First-principles data

Q: What does PET-OMAD-S (machine-learned potential) give for L11 PtPd [R-3m]?
A: The energy of formation is 0.0 eV per atom.

Q: What does DFT (PBE) give for an ordered In$_{0.5}$Ga$_{0.5}$P(100) slab [Pmn2$_{1}$] (film thickness 4.0 Å)?
A: The calculated band gap is 2.0 eV.
In experiments on bulk In0.5Ga0.5P (phase not stated), the band gap is 1.8 eV.

Q: What does PET-OMat-S (machine-learned potential) give for Mn$_{2}$YGeC [Cmcm] (remark: without LO-TO splitting)?
A: The top optical phonon is 704 cm⁻¹.

Q: What does DFT (PBE) give for a NiCoSi$_{4}$(100) slab [C2/m] (film thickness 12.3 Å)?
A: The work function is 4.9 eV.

Task: estimate the DFT (PBE) result for a phi-In$_{2}$Ag(101) slab [I4/mcm] (film thickness 4.5 Å).
Answer: work function 4.0 eV

Task: estimate the DFT (PBEsol) result for Pb$_{2}$GeS$_{4}$ [P2$_{1}$/c].
Answer: calculated widest gap near the Fermi level 1.810 eV and calculated gap between filled and empty levels 1.810 eV
Experimentally, it has a band gap of 2.29 eV (α, monoclinic).

Task: estimate the DFT (r2SCAN) result for Ge substituting for Al (4-fold site) in MgAl2S4 [Pnma] (1 in 8) (remark: doubtful: it includes the strain energy of another functional's geometry).
Answer: substitution energy 3.5 eV

Task: estimate the LAK result for the point defect $\mathrm{In_{Cd}}$ in PtCdF$_{6}$ [R$\bar{3}$] (on 1 of 4 sublattice sites).
Answer: largest spin moment on one atom 0.241 μB

Q: What does SevenNet-0 (machine-learned potential) give for an Al$_{2}$CuNiPt(11$\bar{2}$0) slab [P3m1] (film thickness 8.1 Å)?
A: The surface energy is 1.3 J/m².

Task: estimate the HSE06@PBE result for a sheet of 4H-CdI2 [P63mc] (2 layers).
Answer: ionization potential 6.8 eV

Task: estimate the DFT (r2SCAN) result for ordered W$_{0.5}$Mo$_{0.5}$S$_{1.5}$Se$_{0.5}$ [Cm] (remark: doubtful).
Answer: mean electron mass 0.59 electron masses

Task: estimate the MACE-MPA-0 (machine-learned potential) result for the point defect $\mathrm{B_{C}}$ (site 2 of 3) in SnC [P6$_{3}$mc] (on 1 of 24 sublattice sites).
Answer: substitution energy -0.6 eV